DFT results

formula & theory & remark & result \\
\hline
Cu$_{2}$SnS$_{3}$(010) [Cc] on a Ca$_{2}$Nb$_{2}$O$_{7}$(110) [Fd$\bar{3}$m] substrate & r2SCAN+rVV10 & - & interface separation energy 0.859 J/m²; minimum interfacial distance 2.04 Å; dipole potential step across the interface 0.558 eV \\
TaN(100) [Fm$\bar{3}$m] on a Mg$_{2}$NF(001) [I4$_{1}$/amd] substrate & r2SCAN+rVV10 & this method failed a lab check: work of separation & interface separation energy 1.05 J/m² \\